DFT results

| Compound | Case | Method | Length of the new P-Si bond in the product [Å] | Length of the new H-Si bond in the product [Å] |
|---|---|---|---|---|
| otherwise H-terminated Si(001)-(2×1) | reaction PH3(g) → PH2* + H* (dissociative adsorption) at the two atoms of one dimer (bare Si and bare Si), in-plane supercell area 2.36 nm² | r²SCAN+rVV10 | 2.27 | 1.49 |